Simulation summary

| Formula | System | Method | Remark | Result |
|---|---|---|---|---|
| C at the Σ5 (001) twist grain boundary in fcc Cu | optimal segregation site, A = 0.64 nm² per solute atom | r2SCAN | - | shortest C-Cu distance from the solute 1.98 Å; Bader charge of the C solute -1.04 e; Voronoi volume of the C solute 7.8 Å³ |
| C at the Cu(111)/Ta2N(0001) coincidence interface (trigonal Ta2N, Ta-terminated) | most energetically favourable site, 1 impurity atom per 0.72 nm², cell matching 13:9, misorientation 13.9°, strain on Ta2N -1.2%/-1.2% | r2SCAN | an idealized interface, with no sites tried inside the Ta2N | shortest C-Cu distance from the solute 1.93 Å; shortest C-Ta distance from the solute 2.12 Å; shortest C-N distance from the solute 2.65 Å; Bader charge of the C solute -1.44 e; Voronoi volume of the C solute 9.1 Å³ |